[PBEsol] InIrNb (space group P-62m): bulk modulus = 209 GPa
[PBEsol] Al4P3N (space group P-43m): bulk modulus = 104 GPa
[HSE06] AlPt2 (space group Cmc21): bulk modulus = 202 GPa
[PBEsol] RbKAu2SeS (space group Amm2): bulk modulus = 14 GPa
[PBEsol] Ag2CS3 (space group P21/m): bulk modulus = 30 GPa
[rVV10] CrGa2O4 (space group P-3m1): bulk modulus = 86 GPa
[PBEsol] GaInN4SnZn (space group Pm): bulk modulus = 148 GPa
[SevenNet-0+D3(BJ) (machine-learned potential)] Au4S6SiSn (space group Cm): bulk modulus = 21 GPa
[PET-MAD-S 1.6 (machine-learned potential)] AsBaHZn (space group P4/nmm): bulk modulus = 42 GPa
[r2SCAN] CuLaSe2 (space group C2/m): bulk modulus = 53 GPa
[PET-MAD-S 1.6 (machine-learned potential)] CdS2Sn (space group P-3m1): bulk modulus = 64 GPa
[MACE-MPA-0 (machine-learned potential)] NaNbO6Sc2 (space group R3): bulk modulus = 115 GPa
[HSE03] AsKNa2 (space group Pmmn): bulk modulus = 16 GPa
[MACE-MPA-0 (machine-learned potential)] FeMnNi (space group I4mm): bulk modulus = 112 GPa
[SevenNet-l3i5 (machine-learned potential)] CuGa2SnSr (space group Imm2): bulk modulus = 54 GPa
[PET-MAD-S 1.6 (machine-learned potential)] Be2Cd3SSe4 (space group Imm2): bulk modulus = 57 GPa